Computed values

formula & space group & method & modulus of rigidity [GPa] & Young's modulus (Y) [GPa] & Poisson ratio & ρ [g/cm3] & bulk modulus [GPa] & universal anisotropy index A^U \\
\hline
Zr4CNS2 & P-3m1 & DFT-r2SCAN & 107 & 266 & 0.25 & 6.19 & 174 & 0.16 \\
In₂Pd₃Nb & P4/mmm & DFT-r2SCAN & 48.5 & 132 & 0.36 & 10.5 & 154 & 0.76 \\
In₆Y₁₁Ge₄ & I4/mmm & DFT-r2SCAN & 44.9 & 111 & 0.23 & 6.02 & 69.5 & 0.04 \\
NiCo₃Sc₄ & P4/mmm & DFT-r2SCAN & 65.4 & 162 & 0.24 & 5.52 & 102 & 0.01 \\